| formula | system | functional | remark | result |
|---|---|---|---|---|
| hydroxylated monoclinic ZrO2(001), with 7.5 bridging OH per nm² | reaction O-Zr(NMe2)3* + H2O → O-Zr(NMe2)2(OH)* + HNMe2 (co-reactant's ligand exchange; following O-H* + Zr(NMe2)4 → O-Zr(NMe2)3* + HNMe2; the grafted Zr is bonded to two O and one OH of the surface), 1.07 nm² cell | HSE06-D3(BJ)//r2SCAN+rVV10 | r2SCAN+rVV10 missed its lab check on barriers; a higher saddle may lie on the way; a lower path may exist; the barrier may be largely the molecule's release from another site; the path ends above the lowest product, and the step's own rise may be far lower | overall barrier (largest rise from any state to a later one, desorption included) 0.96 eV |
| α-cristobalite SiO$_{2}$(101) with 4.9 single Si-OH groups per nm² | reaction O-Co(C5H5)* + N2H4 → O-Co(NHNH2)* + CpH (co-reactant's ligand exchange; following O-H* + CoCp2 → O-Co(C5H5)* + CpH; the grafted Co is bonded to one O and one OH of the surface), 1.63 nm² cell | r2SCAN+rVV10 | this method missed its lab check on barriers; a lower path may exist; a spin crossing wasn't calculated; its electronic state is in doubt; other bonds change too; the reference surface isn't in its lowest form | overall barrier (largest rise from any state to a later one, desorption included) 1.91 eV |
| ScF$_{3}$(100) surface at its five-coordinated site | ligand transfer F* + SiCl4 → Cl* + SiFCl3, which hands Cl to a top Sc atom (originally bonded to 5 F), 1.62 nm² cell | ωB97M-V//r2SCAN+rVV10 | r2SCAN+rVV10 missed its lab check on barriers; a more strongly bound state lies off this path | overall barrier (largest rise from any state to a later one, desorption included) 0.34 eV |
| clean (10-10) face of ZnO in the wurtzite structure | etch step *OH + *OH → *O + H2O(g) (H2O forming from OH and a neighbouring OH; once the site has reacted with 2 HBr), 1.34 nm² cell | RPBE//r2SCAN+rVV10 | not checked against measurements; a higher saddle may lie on the way; includes a rearrangement after desorption; the initial surface may have a lower form | overall barrier (largest rise from any state to a later one, desorption included) 1.81 eV |
| amorphous InGaZnO$_{4}$ with 6.9 × 10¹⁴ OH groups/cm² | reaction O-H* + W(NtBu)2(NMe2)2 → O-W(NtBu)2(NMe2)* + HNMe2 (first ligand exchange), 1.16 nm² cell | RPBE//r2SCAN+rVV10 | r2SCAN+rVV10 missed its lab check on barriers; one patch of a glass that a learned potential made | overall barrier (largest rise from any state to a later one, desorption included) 1.71 eV |
| outward diffusion of N at the Ru(10-11) surface | the most weakly bound atom of an adsorbed layer of 10.6 N atoms/nm² (7 per cell), with the others left on the surface, from its most stable site 2.15 to 4.3 Å deep to that up to 2.15 Å deep | BEEF-vdW on rescaled rev-vdW-DF2 geometries | not checked against measurements | overall barrier (without zero-point energy) 0.64 eV |
| OH-terminated α-Al$_{2}$O$_{3}$(0001) with a bridging-OH coverage of 15.3 per nm² | reaction O-H* + Sb(NMe2)3 → O-Sb(NMe2)2* + HNMe2 (first ligand exchange), 1.37 nm² cell | HSE06-D3(BJ)//r2SCAN+rVV10 | r2SCAN+rVV10 missed its lab check on barriers; includes a rearrangement after desorption | overall barrier (largest rise from any state to a later one, desorption included) 0.74 eV |
| hydroxylated hexagonal La2O3(0001), with 10.0 OH per nm² | reaction O-H* + O-Ta(NMe2)4* → (O)2Ta(NMe2)3* + HNMe2 (later ligand exchange; following O-H* + Ta(NMe2)5 → O-Ta(NMe2)4* + HNMe2; the grafted Ta is bonded to one O of the surface), 1.20 nm² cell | ωB97M-V//r2SCAN+rVV10 | r2SCAN+rVV10 missed its lab check on barriers; the path ends above the lowest product, and the step's own rise may be far lower | overall barrier (largest rise from any state to a later one, desorption included) 1.33 eV |